DFT results

MoSeTe [P-6m2], P-6m2 order with 7% unlike pairs | optB88-vdW | hole effective mass (harmonic mean over directions) 0.984 m_e